DFT (r2SCAN) predicts that Ta<sub>5</sub>B<sub>2</sub>C<sub>4</sub> (space group P-6m2) has a mean surface energy of the equilibrium shape of 2.49 J/m², a share of the equilibrium shape on its main form of face of 45 %, a flatness of the equilibrium shape of 1, an elongation of the equilibrium shape of 1.18, a sphericity of the equilibrium shape of 0.95 and a formation energy of a 5 nm particle of -0.484 eV per atom.
DFT (r2SCAN) predicts that the (0001) surface of HgAl2S3 (space group P-3m1) has a work function of 7.57 eV.
DFT (r2SCAN) gives KZnScSeS<sub>2</sub> (space group Cmc2<sub>1</sub>) a bulk modulus of 34 GPa.
DFT (r2SCAN) predicts that dibismuth trimolybdenum dodecaoxide (space group Pbcn) (no spin) has a formation energy of -1.89 eV per atom.
DFT (r2SCAN) gives Cu<sub>2</sub>InBSe<sub>4</sub> (space group I-4) (temperature: 300) a lattice thermal conductivity along c at 300 K by the Boltzmann equation in r2SCAN of 3.30 W/(m K).
DFT (r2SCAN) gives the (01-12) LiCuAl<sub>2</sub>O<sub>4</sub> surface (space group P-3m1) a surface energy of 1.12 J/m².
hybrid DFT (HSE06) predicts that Cu5Al25TeS39 (space group P1) has a calculated band gap of 2.40 eV.
DFT (r2SCAN) gives BaSr2La9Cu6N12 (space group C2/m) a magnetic moment of 0.00 μB per atom.
DFT (PBEsol) gives Ta<sub>3</sub>AuSnC<sub>2</sub> (space group P2/m) a volume of 14.6 Å³ per atom.
r2SCAN+rVV10 predicts that the (101) surface of alpha-TeO2 (space group P41212) has an ionization energy of 6.38 eV.
DFT (r2SCAN) predicts that Ag<sub>2</sub>Au<sub>3</sub>Sc<sub>5</sub>O<sub>10</sub> (space group C2/m) has a volume of 13.8 Å³ per atom.
DFT (r2SCAN) gives cobalt monogermanide (space group Pnma) a calculated least direct gap of 0.21 eV.
hybrid DFT (HSE06) predicts that Li<sub>2</sub>CaTiO<sub>4</sub> (space group Pmn2<sub>1</sub>) has a calculated least direct gap of 6.66 eV.
r2SCAN+rVV10 predicts that the (112) surface of BaMgI4 (space group I41/a) has a surface energy of 0.24 J/m².
When BaO (Fm-3m) is measured, the formation enthalpy is -554 kJ/mol, or -2.87 eV/atom (298 K). DFT (r2SCAN) predicts that baria (space group F-43m) has a formation energy of -2.66 eV per atom.
DFT (r2SCAN) predicts that the (10-12) Mn<sub>4</sub>GaAlC<sub>2</sub> surface (space group P-6m2) has a surface energy of 1.75 J/m².
r2SCAN+U predicts that Y<sub>6</sub>GeV<sub>5</sub>O<sub>24</sub> (space group P-1) (remark: the magnetic order is undecided) has a largest atomic moment of 0.16 μB, a magnetisation of 0.02 T and a lead of parallel spins over the best other order of 0.0 meV per magnetic atom.
r2SCAN+rVV10 predicts that Mg<sub>3</sub>W<sub>4</sub>Se<sub>4</sub>S<sub>4</sub>Cl<sub>6</sub> (space group P3) has a volume of 21.6 Å³ per atom.
DFT (r2SCAN) gives pyrochlore Tl<sub>2</sub>Rh<sub>2</sub>O<sub>7</sub> a density of 9.24 g/cm³, an energy above competing phases of -15 meV/atom, a cohesive energy of 4.08 eV/atom and a states at Fermi level of 0.27 per eV per atom.
HSEsol gives Zn<sub>23</sub>Be<sub>8</sub>SnTe<sub>32</sub> (space group P-42m) a formation energy of -0.51 eV per atom.
DFT (r2SCAN) gives Gd3BiO3 (space group C2/m) a shear modulus of 44 GPa and a Young's modulus of 114 GPa.
DFT (r2SCAN) gives Nb<sub>2</sub>Ag<sub>2</sub>Hg<sub>7</sub>Pb<sub>5</sub>S<sub>4</sub> (space group Pm) a density of 10.04 g/cm³, an energy above competing phases of 65 meV/atom, a cohesive energy of 2.74 eV/atom and a states at Fermi level of 0.38 per eV per atom.
a learned potential, on a structure that the potential relaxed and DFT didn't predicts that Ba<sub>6</sub>In<sub>4</sub>P<sub>7</sub>I (space group P1) has a volume by a learned potential, on a structure that it relaxed and DFT didn't of 30.52 Å³ per atom, a formation energy by a learned potential, on a structure that it relaxed and DFT didn't of -0.969 eV per atom and an energy above rivals by a learned potential, on a structure that it relaxed and DFT didn't of 95 meV per atom.
Experimentally, Zn2TiO4 (spinel, Fd-3m) has a density of 5.32 g/cm³ (X-ray density). r2SCAN+rVV10 gives dizinc titanate (space group R-3) a density of 4.21 g/cm³, an energy above competing phases of 64 meV/atom and a cohesive energy of 5.14 eV/atom.
DFT (r2SCAN) gives the (100) Ca<sub>3</sub>Zn<sub>3</sub>W<sub>2</sub>O<sub>12</sub> surface (space group Ia-3d) (remark: may be polar) a surface energy of 1.51 J/m².
DFT (r2SCAN) gives the (0001) Zr<sub>3</sub>C<sub>2</sub>As<sub>2</sub> surface (space group P-3m1) a surface energy of 0.24 J/m².
DFT (r2SCAN) gives Y<sub>2</sub>AgPO<sub>2</sub> (space group P6<sub>3</sub>/mmc) a formation energy of -2.37 eV per atom.
the study of adsorption in HSE06+D4 (starting from r2SCAN's structures) gives the (110) chalcopyrite BeSiAs<sub>2</sub> surface (slab: large) an adsorption energy of H by HSE06+D4 of -0.34 eV.
DFT (r2SCAN) gives In3TaO7 (space group P-1) a bulk modulus of 168 GPa.
DFT (r2SCAN) predicts that the (100) surface of MgMo6Se8 (space group P-1) has a work function of 5.11 eV.
RPBE gives LaNi2SbP (space group P4/nmm) an adsorption energy of CH3 by RPBE of 0.70 eV and an adsorption energy of C less that of CH3 by RPBE of 2.07 eV.
DFT (r2SCAN) gives the (210) InGa<sub>3</sub>Ge<sub>2</sub>S<sub>2</sub> surface (space group C2) a surface energy of 0.66 J/m².